Computed values

1. amorphous indium zinc oxide with an atomic In:Zn ratio of 1:2, H on metal at an O vacancy holding one H (charge -1; with two electrons trapped on metals): DFT-r2SCAN (remark: such values missed their lab check, which had only other elements; a learned potential made the glass; most sites may ionize in a larger cell; some sites include a lasting rearrangement of the glass; most sites are probably less stable than at charge +1) absolute ²H quadrupole coupling constant C_Q, averaged over 24 sites 0.052 MHz, lowest absolute value of C_Q(²H) across 24 sites 0.029 MHz, magnitude of the ²H NQCC C_Q, highest of 24 sites 0.084 MHz, SD (1σ) of abs(C_Q) for ²H over 24 sites 0.013 MHz, size of the quadrupole coupling C_Q of ²H, mean over the 3 sites where it's bonded to 2 In and 1 Zn 0.040 MHz, size of the quadrupole coupling C_Q of ²H, mean over the 7 sites where it's bonded to 1 In and 1 Zn 0.049 MHz
2. amorphous oxide with a metal composition of In:Ga:Zn = 2:2:1, hydroxyl's H at interstitial H (charge +1): LAK on r2SCAN geometries (remark: such values missed their lab check, which had only other elements; a learned potential made the glass; some sites include a lasting rearrangement of the glass) ²H NQCC magnitude abs(C_Q), averaged over the 4 sites where its O is bonded to 3 In 0.217 MHz